{"formula": "β-Ga2O3", "sg": "C2/m", "case": "Fe on Ga's site next to Ge on Ga's site, charge 0, spin 2, on the Ga site with 4 O at a mean 1.84 Å and the Ga site with 6 O at a mean 2.00 Å, about C1 symmetry, nucleus: Ga with 4 O at 1.81 to 1.86 Å, 3.36 Å from the atom with the most spin", "xc": "HSE06", "remark": "the isotropic part lacks core polarization", "isotropic ⁶⁹Ga hyperfine coupling a [MHz]": 9.49, "axial ⁶⁹Ga hyperfine coupling b (A∥ = a + 2b) [MHz]": 0.63}
{"formula": "aluminium nitride", "sg": "P63mc, #186", "case": "hydrogen on the nitrogen sublattice at a threading edge dislocation with b = 1/3⟨11-20⟩, Burgers vector 1/3⟨11-20⟩, line along [0001], glide plane (1-100), core structure: 4 ring, one defect per 10.0 Å of line", "xc": "HSE06 on r²SCAN geometries", "remark": "not checked against measurements", "transition level above the bulk valence band (0/-1, in the bulk) [eV]": 4.75, "transition level above the bulk valence band (-1/-2, in the bulk) [eV]": 5.24}
{"formula": "bare MgO(100)", "case": "surface Mg atom (bonded to 5 O, and to F of the adsorbate; 2.2 Å below the adsorbate-free surface's top heavy atom; one of 2 alike) beside reacted hexafluorobutadiene (split into C4F5 (on Mg and O) and F (on Mg)), coverage 0.71 per nm²", "xc": "r²SCAN on r²SCAN+rVV10 geometries", "remark": "other products may be lower", "Bader charge of Mg (ground state) [e]": 1.67, "Bader charge of Mg (with the core hole, counting its charge) [e]": 2.29, "range of the initial-state Mg 2p3/2 shifts over the like atoms (highest less lowest) [eV]": 0.19}
{"formula": "the gas-phase protolysis BCl3 + CH3SH → BCl2SCH3 + HCl", "xc": "PBE0-D3(BJ)//ωB97X-D3(BJ)", "reaction enthalpy at 298 K [kJ/mol]": -7.7}
{"formula": "P63mc phase of InN incorporating 2.0×10²¹ S atoms per cm³ in place of 6.25% of its N atoms", "case": "periodic array of neutral dopants, at the undoped r2SCAN lattice, no spin-orbit coupling", "xc": "LAK on r²SCAN geometries", "remark": "not checked against measurements", "Fermi level above the conduction band edge [eV]": 1.964}
{"formula": "the reaction cyclo[CCH(O)CH2CH2CHCHCH2CH2]* + O* → cyclo[CCH(O)CH2CH2CCHCH2CH2]* + OH* on Rh(100)", "xc": "optB88-vdW//rev-vdW-DF2", "remark": "the same calculation in rev-vdW-DF2 missed its lab check", "activation barrier from the separately adsorbed reactants [eV]": 1.22}
{"formula": "planar-constrained hexagonal h-AlN with 8.33% of the cations replaced by Zn and 8.33% by Zr", "case": "clamped to the wurtzite phase's (0001) plane at 0% biaxial strain, one quasi-random Al40Zn4Zr4N48 cell", "xc": "LDA", "remark": "not checked against measurements", "lattice constant a [Å]": 3.147, "lattice constant c [Å]": 4.486}
{"formula": "m-HfO2(010) between two W(110) contacts (5.6 extra O/nm²)", "case": "O atom (bonded to 2 W at 2.08 to 2.23 Å, 1 Hf at 2.17 Å and 1 La at 2.79 Å; bonded to the added La; 1.7 Å into the monoclinic HfO2(010) from the electrode's outer plane) at La on Hf's site (2.7 Å into the monoclinic HfO2(010) from the electrode's outer plane) in a stack", "xc": "LAK ΔSCF on r²SCAN geometries", "remark": "atoms' shifts narrowly missed their lab check; one small model of the interface; includes a wider rearrangement of the stack; atoms move off their sites; the shift's zero is unsure by a few tenths of an eV", "core-level O 1s binding-energy shift (relative to the mean line 3 to 5.5 Å from the metal in the monoclinic HfO2(010) without the defect) [eV]": -0.78}
{"formula": "monoclinic hafnium dioxide", "sg": "P21/c, #14", "case": "La-for-Hf substitution paired with the Cu interstitial, net spin 1 μB at charge -1 and 0 μB at charge -2", "xc": "HSE06", "remark": "one charge is never the lowest (negative U)", "mass-weighted displacement ΔQ between the charge states (-1/-2) [amu^½ Å]": 2.62, "largest displacement of an atom between the charge states (-1/-2) [Å]": 0.17}
{"formula": "a shorted capacitor of wurtzite Al0.67Sc0.33N (0001) between Al(111) electrodes", "case": "8 cation planes thick, ordered alloy with zigzag chains of the rarer cation, fcc Al strained to fit the film, abrupt single-domain model, polarized from bottom to top, with one N vacancy in the layer of cation plane 2 from the bottom, one per 55 Å², neutral cell, planes counted from the interface that the polarization points away from", "xc": "r²SCAN+rVV10", "remark": "not checked against measurements; an electrode reconstructed", "defect-induced band shift relative to the Fermi level in cation plane 1 [eV]": -0.10, "defect-induced band shift relative to the Fermi level in cation plane 2 [eV]": -0.54, "defect-induced band shift relative to the Fermi level in cation plane 3 [eV]": -0.26, "defect-induced band shift relative to the Fermi level in cation plane 4 [eV]": -0.22, "defect-induced band shift relative to the Fermi level in cation plane 5 [eV]": -0.17, "defect-induced band shift relative to the Fermi level in cation plane 6 [eV]": -0.10}
{"formula": "clean Ge(001)-(2×1)", "case": "reaction AsH2C(CH3)3(g) → AsHC(CH3)3* + H* (dissociative adsorption; AsHC(CH3)3 goes to the Ge atom and H to the Sn atom) at neighbouring atoms of two dimers in one row (bare Ge and bare Sn), 2.56 nm² cell", "xc": "HSE06-D3(BJ)//r²SCAN+rVV10", "remark": "r2SCAN+rVV10 missed its lab check on barriers", "activation barrier (from the adsorbed state) [eV]": 0.90, "transition-state energy (relative to the separated reactants) [eV]": -0.57, "reverse barrier [eV]": 0.81}
{"formula": "a-In–Ga–Zn–O with cation ratio In:Ga:Zn = 3:1:1", "case": "O atom (bonded to 2 In, 1 Ga and 1 Zn at 1.96 to 2.28 Å), defect-free, quenched sample 8", "xc": "r²SCAN with semicore states", "remark": "such values missed their lab check; a learned potential made the glass", "quadrupole coupling C_Q of ¹⁷O [MHz]": -1.27}